DFT results

According to r²SCAN, tantalum manganese boride (TaMn2B4) in Immm has a nearest-neighbour spacing d(B–B) of 1.79 angstrom, a shortest Mn–B bond length of 2.16 angstrom and a shortest Ta–B bond length of 2.37 angstrom.
At the r²SCAN level, Y3GeSe2 in P-3m1 shows an EFG tensor eigenvalue Vzz for Ge of 2.48 ×10²¹ V/m², an EFG asymmetry parameter η at the Ge site of 0.00, a magnitude of the Ge quadrupole coupling constant of 11.8 MHz, a position of the highest-frequency peak in the germanium NQR spectrum of 1.96 MHz, an EFG tensor eigenvalue Vzz for Se of -1.48 ×10²¹ V/m² and an EFG asymmetry parameter η at the Se site of 0.00.
At the r²SCAN level, rubidium iridium fluoride (Rb4IrF10) in I4/m shows a plasma frequency ωp of 0.55 eV, an RMS Fermi velocity of 0.55 ×10⁵ m/s, an electrical resistivity times electron MFP of 132 ×10⁻¹⁶ Ω m², a lowest free-carrier plasma energy of 0.16 eV, a max. plasma freq. of 0.92 eV and a ρ × λ (best axis) of 55.5 ×10⁻¹⁶ Ω m².
According to r²SCAN+rVV10, C6H6BrCdNO3 in P-1 has an average QTAIM atomic volume of N of 13.6 Å3, an average QTAIM atomic volume of H of 4.8 Å3, an average QTAIM atomic volume of Cd of 16.3 Å3, an average QTAIM atomic volume of C of 9.4 Å3, an average QTAIM atomic volume of O of 18.1 Å3 and an average QTAIM atomic volume of Br of 38.6 Å3.